Q: What does RPBE//rev-vdW-DF2 give for the reaction Ni(EtCp)2(g) + 28 N2O(g) → Ni(s) + 14 CO2(g) + 9 H2(g) + 28 N2(g) (remark: this method missed its lab check, putting depositions too far uphill)?
A: The reaction energy without zero-point or thermal corrections is -65.90 eV, the reaction Gibbs energy at 200 °C with all gaseous species at partial pressures of 1 bar is -83.24 eV, the reaction Gibbs energy at 300 °C with all gaseous species at partial pressures of 1 bar is -86.26 eV and the reaction Gibbs energy at 400 °C with all gaseous species at partial pressures of 1 bar is -89.35 eV.